{"formula": "the gas-phase dissociation TaO2(OH)⁻ → TaO(OH)⁻ + O", "xc": "ωB97M-V//ωB97X-D3(BJ)", "remark": "not checked against measurements", "ΔE_diss(0 K) [eV]": 7.69}